First-principles data

formula  symmetry  theory  lattice constant a [angstrom]  unit cell dimension c [angstrom]
TiSiC2  P3m1  r2SCAN meta-GGA  3.237  5.142